* tetragonal Ta3PdNi2 intermetallic (P4/mmm): SOGGA11 average volume per atom 15.4 Å³/atom
* rhombohedral yttrium scandium oxide YSc3O6 (R-3): vdW-DF effective mass of electrons 1.45 m₀
* tetragonal iron cadmium germanide Fe4Cd3Ge (P4/mmm), at the lattice parameters of Fe4Al3Ge: HSE calculated VBM–CBM gap 0.00 eV
* 2H-LiTaSe2: optB88-vdW average volume per atom 18.4 Å³/atom